With ωB97M-V/C-PCM//B3LYP-D4, we obtain for the aqueous cleavage of the Si-O bond of Si(OH)3-OSi(OH)3 (a cluster model of SiO2) by H2SO4 (3 further explicit waters, etchant at 1 mol/L, its parts already together, associative path) (remark: this method missed its lab check) a Gibbs energy of activation at 25 °C taken as the largest increase from the reactants or any preceding minimum of 66.1 kJ mol⁻¹ and a log10 of the pseudo-first-order Eyring rate constant per bond in s⁻¹ at 25 °C and 1 mol/L preassociated etchant of 1.2.
Calculations on the Si–Si bond-breaking reaction of F⁻ with Si(GeH₃)(SiH₃)(OH)-SiH₃, a cluster model for SiGe, in water (associative pathway, 3 additional explicit waters, etchant concentration 1 mol/L) with ωB97M-V/C-PCM//B3LYP-D4 (remark: this method missed its lab check) yield a Gibbs energy of activation at 25 °C taken as the largest increase from the reactants or any preceding minimum of 58.1 kJ mol⁻¹ and a per-bond log10 TST rate (rate in s⁻¹) for 1 M etchant at T = 25 °C of 2.6.
Calculations on Si–C bond cleavage by aqueous F⁻ in the low-k organosilicate cluster model SiF₃-CH₃ (no further explicit waters, etchant at 1 mol/L, associative path) with PBE0-D3(BJ)/SMD//B3LYP-D4 (remark: this method missed its lab check; rough, as its top isn't a saddle; B3LYP-D4 and ωB97M-V disagree, so the saddle may be misplaced; with so few waters the separated reactants lie too high, so the etchant seems too reactive) yield a Gibbs energy of activation at 25 °C taken as the largest increase from the reactants or any preceding minimum of 249.4 kJ mol⁻¹ and a per-bond log10 TST rate (rate in s⁻¹) for 1 M etchant at T = 25 °C of -30.9.
With r2SCAN-D4/SMD//B3LYP-D4, we obtain for the aqueous cleavage of the Hf-N bond of Hf(OH)3-NHHf(OH)3 (a cluster model of the oxidised surface of a nitride of Hf) by HF with H3O⁺ (3 further explicit waters, etchant at 1 mol/L, its parts already together, a path on which the metal first binds the new group) (remark: this method missed its lab check; rough, as its top isn't a saddle; the metal has fewer neighbors than in many solids, so may react far more easily than its film; the metal may hold too few waters; ωB97M-V's barriers on metals are below measured ones; forms with a further bridge, which can be much lower, were left out) a Gibbs energy of activation at 25 °C taken as the largest increase from the reactants or any preceding minimum of 61.7 kJ mol⁻¹ and a log10 of the pseudo-first-order Eyring rate constant per bond in s⁻¹ at 25 °C and 1 mol/L preassociated etchant of 2.0.
Calculations on the aqueous cleavage of the Si-N bond of Si(NHSiH3)2(OH)-NHSiH3 (a cluster model of silicon nitride) by H3PO4 with H3O⁺ (3 further explicit waters, etchant at 1 mol/L, its parts already together, associative path) with ωB97M-V/SMD//B3LYP-D4 (remark: this method missed its lab check; ωB97M-V's Si-N barriers are far below those from measured etch rates) yield a Gibbs energy of activation at 25 °C taken as the largest increase from the reactants or any preceding minimum of 35.8 kJ mol⁻¹ and a log10 of the pseudo-first-order Eyring rate constant per bond in s⁻¹ at 25 °C and 1 mol/L preassociated etchant of 6.5.
With ωB97M-V/SMD//B3LYP-D4, we obtain for water attack that cleaves the Zr–N bond of the oxidized zirconium nitride surface model ZrF₃-NHZr(OH)₃ in an aqueous medium (3 extra explicit H2O, pure water, hydrolysis reaction) (remark: this method missed its lab check; the metal has fewer neighbors than in many solids, so may react far more easily than its film; the metal may hold too few waters; ωB97M-V's barriers on metals are below measured ones; forms with a further bridge, which can be much lower, were left out) a Gibbs energy of activation at 25 °C taken as the largest increase from the reactants or any preceding minimum of 77.5 kJ mol⁻¹ and a log10 of the pseudo-first-order Eyring rate constant per bond in s⁻¹ at 25 °C in pure water of -0.8.
With r2SCAN-D4/SMD//B3LYP-D4, we obtain for the solution-phase oxidation by HO₂⁻ of the Si–Si linkage in SiH₂(OH)–SiF₃ (a cluster mimicking silicon, with water as solvent) (with 3 extra water molecules treated explicitly, 1 mol L⁻¹ etchant, oxidation via a multistep mechanism) (remark: this method missed its lab check) a Gibbs energy of activation at 25 °C taken as the largest increase from the reactants or any preceding minimum of 4.9 kJ mol⁻¹ and a per-bond log10 TST rate (rate in s⁻¹) for 1 M etchant at T = 25 °C of 11.9.
With ωB97M-V/C-PCM//B3LYP-D4, we obtain for hydrolytic cleavage of the silicon–oxygen bond of the SiO₂ model compound Si(OH)₃-OSi(OH)₃ facilitated by aqueous HF (associative pathway, 3 additional explicit waters, etchant concentration 1 mol/L) (remark: this method missed its lab check) a Gibbs energy of activation at 25 °C taken as the largest increase from the reactants or any preceding minimum of 98.0 kJ mol⁻¹ and a per-bond log10 TST rate (rate in s⁻¹) for 1 M etchant at T = 25 °C of -4.4.
Calculations on the aqueous cleavage of the Si-N bond of Si(OSiH3)(NH2)2-NHSiH3 (a cluster model of silicon oxynitride) by HF (3 further explicit waters, etchant at 1 mol/L, an alternative to the lowest path found, associative path) with ωB97M-V/C-PCM//B3LYP-D4 (remark: this method missed its lab check; ωB97M-V's Si-N barriers are far below those from measured etch rates) yield a Gibbs energy of activation at 25 °C taken as the largest increase from the reactants or any preceding minimum of 77.3 kJ mol⁻¹.
With ωB97M-V/SMD//B3LYP-D4, we obtain for HF attack on a Si(OSiH₃)₃-OSiH₃ cluster representing SiO₂ with Si–O bond rupture in aqueous medium (associative pathway, 3 additional explicit waters, etchant concentration 1 mol/L) (remark: this method missed its lab check) a Gibbs energy of activation at 25 °C taken as the largest increase from the reactants or any preceding minimum of 65.1 kJ mol⁻¹, a per-bond log10 TST rate (rate in s⁻¹) for 1 M etchant at T = 25 °C of 1.4 and a base-10 logarithm of the second-order rate constant per bond in L/(mol·s) from the Eyring equation at 25 °C and infinite dilution of 1.4.
With LC-ωPBE-D3(BJ)/SMD//B3LYP-D4, we obtain for the aqueous cleavage of the Si-C bond of Si(OH)3-C2H5 (a cluster model of a low-k film, as made or after a plasma) by OH⁻ (3 further explicit waters, etchant at 1 mol/L, associative path) (remark: this method missed its lab check) a Gibbs energy of activation at 25 °C taken as the largest increase from the reactants or any preceding minimum of 148.3 kJ mol⁻¹ and a per-bond log10 TST rate (rate in s⁻¹) for 1 M etchant at T = 25 °C of -13.2.
With LC-ωPBE-D3(BJ)/SMD//B3LYP-D4, we obtain for the Si(OH)₃-N(SiH₃)₂ + HCl reaction in water (Si–N bond breaking, silicon nitride cluster model) (reactants plus 3 explicit H2O, preformed etchant complex conc. 1 M, associative mechanism, alt. to lowest path found) (remark: this method missed its lab check; ωB97M-V's Si-N barriers are far below those from measured etch rates) a Gibbs energy of activation at 25 °C taken as the largest increase from the reactants or any preceding minimum of 60.2 kJ mol⁻¹.